When SiCl₂ adsorbed on Si-terminated IrSi(011) (axes b < a < c) is calculated with rev-vdW-DF2 (remark: this method missed its lab check; some starts fell apart, so it may be short-lived), the adsorption energy (negative if bound) is -3.03 eV and the formation energy (against HCl(g), SiH4(g) and H2(g)) is -3.23 eV.
When individual Ti atom on a free-standing 1H-MoTe₂ monolayer in which O occupies one Te site of the upper Te plane is calculated with rev-vdW-DF2 on r2SCAN+rVV10 geometries (remark: not checked against measurements; assumes that the spin changes freely), the barrier to pass through the sheet from its deepest site is 3.76 eV.
We ran r2SCAN+rVV10//rev-vdW-DF2 on solid C11H23PSi (SMILES C[Si](C)(C)P1C2CCCC1CCC2) (molecular crystal, space group P21/c, 4 formula units per primitive cell) (remark: the same calculation in rev-vdW-DF2 missed its lab check on differences between like compounds) and found that its static sublimation energy (no vibrations) is 105.0 kJ/mol and its sublimation enthalpy at 298 K (estimated as the static energy minus 2RT) is 100.0 kJ/mol.
When the etch step (*O)2SiCl2 + HCl(g) → (*O)SiCl3 + *OH (HCl breaking the Si-O back bond; once the site has reacted with 1 HCl) on amorphous SiO₂ with a surface OH concentration of 4.1 × 10¹⁴ cm⁻² (at the Si that starts bonded to O at 1.60, O at 1.61, Cl at 2.03 and Cl at 2.04 Å, whose 1.61 Å bond breaks, 1.45 nm² cell) is calculated with transition-state theory on RPBE//r2SCAN+rVV10 (remark: r2SCAN+rVV10 missed its lab check on barriers; one patch of a glass that a learned potential made; one site of one small amorphous model; the surface is metastable, as it has a lower form), the log10 of the rate of crossing the barrier in s⁻¹ (from the gas at 1 Torr, per free site, 25 °C) is -23.4, the log10 of the rate of crossing the barrier in s⁻¹ (from the gas at 1 Torr, per free site, 250 °C) is -12.5 and the log10 of the rate of crossing the barrier in s⁻¹ (from the gas at 1 Torr, per free site, 600 °C) is -6.6.
When a titanium atom occupying a nickel lattice site in orthorhombic Ni₂Si (#62) (the 4c Ni site whose nearest neighbor is Si at 2.29 Å) is calculated with PBEsol + defect scattering theory (remark: not checked against measurements), the residual resistivity in the dilute limit (averaged over directions) is 43.1 μΩ cm per at.%.
When the product complex for the gas-phase ligand-exchange reaction TiI₄ + Al(CH₃)₃ → Ti(CH₃)I₃ + Al(CH₃)₂I (singlet) is calculated with ωB97M-V//ωB97X-D3(BJ) (remark: not checked against measurements), the enthalpy at 298 K relative to the separated reactants is -63.2 kJ/mol.
When the Σ51 (117)[1-10] symmetric tilt grain boundary in CsCl-type IrAl is calculated with DFT-PBEsol (remark: not checked against measurements), the work of separation is 4.31 J/m².
When the aqueous-phase scission of the Si-C linkage by OH⁻ in the SiF₃-CH₃ cluster representing an organosilicate low-κ dielectric (2 further explicit waters, etchant at 1 mol/L, associative path) is calculated with PBE0-D3(BJ)/SMD//B3LYP-D4 (remark: this method missed its lab check), the Gibbs energy of the reactant complex relative to the separated reactants (25 °C) is 33.9 kJ/mol, the Gibbs energy of the first transition state relative to the separated reactants (Si-O forms and H transfer, 25 °C) is 37.7 kJ/mol, the Gibbs energy of the intermediate relative to the separated reactants (adduct, 25 °C) is -49.8 kJ/mol, the Gibbs energy of the second transition state relative to the separated reactants (Si-O forms, Si-C breaks and H transfer, 25 °C) is 88.6 kJ/mol and the Gibbs energy of the product complex relative to the separated reactants (25 °C) is -144.0 kJ/mol.